Calculated properties

| Crystal | Space group | Theory | Result |
|---|---|---|---|
| PdPt4Cu | P4/mmm | DFT-r2SCAN | unscreened plasma energy of free electrons 6.55 eV; least unscreened plasma energy over polarisations 5.75 eV; plasmonic quality −ε1/ε2 at 633 nm 1.0; sunlight absorbed by an opaque piece 23 %; daylight through a 10 nm film 20 %; width of hyperbolic range 0.00 eV |
| RuCuGa2 | Cmme | DFT-r2SCAN | unscreened plasma energy of free electrons 2.94 eV; least unscreened plasma energy over polarisations 2.65 eV; lowest plasmon 17.91 eV; sunlight absorbed by an opaque piece 52 %; daylight through a 10 nm film 26 %; width of hyperbolic range 0.00 eV |
| SrLaZn4 | P6/mmm | DFT-r2SCAN | unscreened plasma energy of free electrons 3.99 eV; least unscreened plasma energy over polarisations 2.85 eV; lowest plasmon 11.71 eV; plasmonic quality −ε1/ε2 at 633 nm 0.33; sunlight absorbed by an opaque piece 40 %; daylight through a 10 nm film 33 % |
| Sr3Mg2In | P-3m1 | DFT-r2SCAN | unscreened plasma energy of free electrons 3.24 eV; lowest plasmon 9.69 eV; plasmonic quality −ε1/ε2 at 633 nm 0.45; sunlight absorbed by an opaque piece 36 %; daylight through a 10 nm film 34 %; width of hyperbolic range 0.00 eV |
| HfSbTe | Immm | r²SCAN+rVV10 | unscreened plasma energy of free electrons 1.59 eV; least unscreened plasma energy over polarisations 0.93 eV; lowest plasmon 18.40 eV; sunlight absorbed by an opaque piece 52 %; daylight through a 10 nm film 28 %; width of hyperbolic range 0.00 eV |
| Zr2V4Si3C3 | C2/c | DFT-r2SCAN | unscreened plasma energy of free electrons 2.31 eV; least unscreened plasma energy over polarisations 1.91 eV; lowest plasmon 21.09 eV; sunlight absorbed by an opaque piece 43 %; daylight through a 10 nm film 26 %; width of hyperbolic range 0.00 eV |
| Hf3Ni | Cmcm | DFT-r2SCAN | unscreened plasma energy of free electrons 2.62 eV; least unscreened plasma energy over polarisations 2.22 eV; lowest plasmon 16.63 eV; plasmonic quality −ε1/ε2 at 633 nm 0.13; sunlight absorbed by an opaque piece 41 %; daylight through a 10 nm film 23 % |
| V5Mo2Al | I4/mmm | DFT-r2SCAN | unscreened plasma energy of free electrons 4.61 eV; least unscreened plasma energy over polarisations 4.52 eV; lowest plasmon 21.69 eV; plasmonic quality −ε1/ε2 at 633 nm 0.03; sunlight absorbed by an opaque piece 36 %; daylight through a 10 nm film 18 % |